With hybrid DFT (HSE06), we obtain for Nb3Mo5 (C2) a density of electronic states g(E) within roughly 0.2 eV on either side of the Fermi level of 0.400 states/eV per atom.
With rMS-RPBEl, we obtain for cubic Ag1 Hf1 In1 Pd1 (F-43m, No. 216) a density of electronic states g(E) within roughly 0.2 eV on either side of the Fermi level of 0.373 states/eV per atom and an average band velocity magnitude at EF of 5.652 10⁵ m/s.